DFT results

With DFT-HSE06, we obtain for Mg3 S5 Se2 Zn4 (R3m) a formation energy per atom of -1.15 eV atom⁻¹.